Calculations on CO-precovered Mo(110) (10.7 CO per nm²) with adsorbed MoO₂F₂ (surface cell area 1.12 nm²) with rev-vdW-DF2 (remark: this method missed its lab check on clean surfaces; it may split as it lands) yield a change in adsorption energy relative to the clean surface (positive = weaker binding) of 1.62 eV.